{"formula": "hexagonal HfB₂", "sg": "P6/mmm", "case": "H bound to the B vacancy, nearest neighbors of H: 1 B", "xc": "DFT-r2SCAN", "remark": "not checked against measurements", "binding energy of interstitial hydrogen to the vacancy excluding ZPE (positive for attraction) [eV]": 1.93, "interstitial H–vacancy binding energy including zero-point energy (positive = attractive) [eV]": 2.01}
{"formula": "tetragonal Ta₄N₅", "sg": "I4/m", "case": "H bound to the N vacancy, energetically most favorable N site, H adjacent to 5 Ta", "xc": "RPBE on rescaled r2SCAN geometries", "remark": "not checked against measurements", "binding energy of interstitial hydrogen to the vacancy excluding ZPE (positive for attraction) [eV]": 1.29, "vacancy trap binding energy for the hydrogen interstitial (attraction positive, r2SCAN ZPVE included) [eV]": 1.44}